First-principles data

Calculations on the (010) surface plane of PtSeTe (P2_1/m) (7.8 Å film) with LDA+SOC yield a computed band gap E_g of 0.00 eV. With HISS+SOC, we obtain for a (001) film of La3Ga2Ge4 (about 8 Å thick (on the ordered crystal's own axes), with Sn for the outermost Ga) a computed band gap E_g of 0.00 eV.